Computed values

crystal  symmetry  functional  result  expt.
trigonal Se  P3₁21, trigonal  DFT (PBE)  ρ_calc 4.527 g cm⁻³; average distance from each atom to its closest neighbor 2.406 Å; c-axis lattice parameter 5.055 Å; mean Se-site bond distance (CN = 2) 2.406 Å  density 4.81 g/cm³ (hexagonal chains, 298 K), a = 4.366, c = 4.954 Å (gray hexagonal)
InB₂N₃  P-6m2, hexagonal  r2SCAN+D3(BJ)  ρ_calc 4.242 g cm⁻³; average distance from each atom to its closest neighbor 1.770 Å; unit-cell parameter a 2.599 Å; c-axis lattice parameter 23.88 Å; mean In-site bond distance (CN = 3) 2.308 Å  -